Simulation summary

the gas-phase ligand exchange ScHBr2 + SiH4 → ScH2Br + SiH3Br | ωB97X-D3(BJ) | length of the new scandium–hydrogen bond in the first reaction product 1.80 Å | Mayer bond order of the first product's new scandium–hydrogen bond 0.96 | Hirshfeld partial charge on the Sc atom of the first product 0.69 e | new Si–Br bond length in the second product 2.21 Å | Mayer bond order of the second product's new silicon–bromine bond 1.13 | Hirshfeld charge at the Si center of the second product 0.31 e